Computed values

- MgZn2Be3Se6 (C222): r²SCANh calculated E_g (direct) 3.80 eV, ρ 4.48 g/cm³
- LaBeSiSb (P4/nmm): r²SCAN+rVV10 ρ 5.66 g/cm³, cohesion energy 4.51 eV per atom, density of states at the Fermi level 0.263 per eV per atom